Compound	System	Theory	Electron affinity [eV]
InS	2D form, 180°-twisted bilayer with S in the hollow position	PBEsol+D3(BJ)	4.74